Calculated properties

Formula, Case, Functional, Remark, Result
α-cristobalite SiO2(101) with a single-silanol density of 4.9 nm⁻², "band of the symmetric N-C stretch of CH3 bonded to N (mixed with the rock of CH3 bonded to N; 2 modes per cell) at the reacting site after the step O-H* + HfCp(NMe2)3 → O-Hf(C5H5)(NMe2)2* + HNMe2, slab model with a cell area of 1.6 nm²", r2SCAN+rVV10, not checked against measurements; the product may have lower forms, I_IR per cell (E ⊥ surface) 15 km/mol
"Ge(100)-(2×1) with 0.5 ML OH and 0.5 ML H (one of each on every dimer, OH all on one side of the row)", "band of the O-H stretch of OH bonded to Ge (3 modes per cell) at the reacting site before the step O-H* + MoO2Cl2 → O-MoO2Cl* + HCl, slab model with a cell area of 1.3 nm²", PBEsol, "not checked against measurements; rough, from few k-points", "infrared intensity per cell, sum of the two in-plane polarizations 120 km/mol"
"Si(100)-(2×1), with one Cl on each dimer atom", "band of the Si-Cl stretch of Cl bonded to Si (mixed with the motion of the slab's own bonds; the lower in wavenumber of 2 such; 7 modes per cell), 1.2 nm² cell", r2SCAN+rVV10, "not checked against measurements; this method's intensities are noisy on Si and Ge, and weak ones by twofold or more", I_IR per cell (E ⊥ surface) 0.0 km/mol
"hydroxylated α-Al2O3(0001), with 15.3 bridging OH per nm²", "band of the O-H stretch of OH bonded to two Al (the higher in wavenumber of 2 such; 2 modes per cell) at the reacting site before the step O-H* + HfCl4 → O-HfCl3* + HCl, 1.4 nm² cell", rev-vdW-DF2, not checked against measurements, I_IR per cell (E ⊥ surface) 20 km/mol
"Si0.5Ge0.5(100)-(2×1), with one H on each dimer atom", "band of the symmetric C-H stretch of CH3 bonded to N (6 modes per cell) at the reacting site after the step Si-H* + Hf(NMe2)4 → Si-Hf(NMe2)3* + HNMe2, 1.2 nm² cell", r2SCAN+rVV10, "not checked against measurements; this method's intensities are noisy on Si and Ge, and weak ones by twofold or more; one random arrangement of the alloy; the product may have lower forms", I_IR per cell (E ⊥ surface) 68 km/mol
β-Si3N4(0001) surface terminated with 6.0 NH2 and 6.0 NH per nm², "band of the symmetric N-H stretch of hydrogen-bonded NH2 bonded to N (one mode per cell) at the reacting site after the step N-MoF5* + N2H4 → N-MoF4(NHNH2)* + HF (earlier: MoF6 binds at N-H and loses F as HF; one surface proton had also moved), slab model with a cell area of 1.5 nm²", PBEsol, "not checked against measurements; the product may have lower forms; rough, from few k-points", "infrared intensity per cell, sum of the two in-plane polarizations 12 km/mol"
"AlN(10-10), with one NH2 on each top Al and one H on each top N", "band of the wag of NH2 bonded to Al and Hf (mixed with the twist of NH2 bonded to Al and Hf; 2 modes per cell) at the reacting site after the step N-H* + Hf(NEtMe)4 → N-Hf(NEtMe)3* + HNEtMe, 0.9 nm² cell", PBEsol, not checked against measurements; the product may have lower forms, I_IR per cell (E ⊥ surface) 73 km/mol
Ru(0001) with no preadsorbed species, "band of the Mo-Cl stretch of Cl bonded to Mo (one mode per cell) at the reacting site after the step MoO2Cl2 → MoOCl2* + O*, slab model with a cell area of 1.0 nm²", rev-vdW-DF2, not checked against measurements; the product may have lower forms, I_IR per cell (E ⊥ surface) 33 km/mol